At the r2SCAN level, Ca8Ni3Pb (space group Pm, No. 6) shows an average Pb-site bond length (2 nearest neighbors) of 2.684 Å.